DFT results

tetragonal CaGd2Al4SiO12 in I41/acd by DFT-r2SCAN (remark: the magnetic order is undecided) -> maximum local moment m_max 6.86 μB, magnetisation μ0M 0.00 T, FM stabilisation energy against the most favourable competing order -1 meV per magnetic atom
Eu3GaO in I4/mcm by DFT-r2SCAN -> maximum local moment m_max 6.67 μB, magnetisation μ0M 0.00 T, Fermi-level spin polarization magnitude 0.00 %, FM stabilisation energy against the most favourable competing order -16.8 meV per magnetic atom
hexagonal ordered Ti3In0.5Ga0.5 in P-6m2 by DFT-r2SCAN -> maximum local moment m_max 0.42 μB, magnetisation μ0M 0.00 T, Fermi-level spin polarization magnitude 2 %, FM stabilisation energy against the most favourable competing order -7 meV per magnetic atom
trigonal zirconium tin nitride Zr7Sn2N6 in P-3m1 by DFT-r2SCAN (remark: the magnetic order is undecided) -> maximum local moment m_max 0.07 μB, magnetisation μ0M 0.03 T, Fermi-level spin polarization magnitude 32 %
trigonal intermetallic WFe6Ga2 in P-31m by DFT-r2SCAN -> maximum local moment m_max 2.52 μB, magnetisation μ0M 1.42 T, Fermi-level spin polarization magnitude 3 %, FM stabilisation energy against the most favourable competing order 60 meV per magnetic atom
orthorhombic zinc nickel bromide ZnNiBr4 in Cmcm by r2SCAN+rVV10 -> maximum local moment m_max 1.55 μB, magnetisation μ0M 0.00 T, FM stabilisation energy against the most favourable competing order -11 meV per magnetic atom
monoclinic sodium bismuth copper oxide Na2BiCu4O8 in P21/m by DFT-r2SCAN (remark: the magnetic order is undecided) -> maximum local moment m_max 0.36 μB, magnetisation μ0M 0.06 T, Fermi-level spin polarization magnitude 47 %, FM stabilisation energy against the most favourable competing order 0.5 meV per magnetic atom
Mn4CoAs4 in I4/m by DFT-r2SCAN -> maximum local moment m_max 3.49 μB, magnetisation μ0M 0.00 T, Fermi-level spin polarization magnitude 0.00 %, FM stabilisation energy against the most favourable competing order -38.5 meV per magnetic atom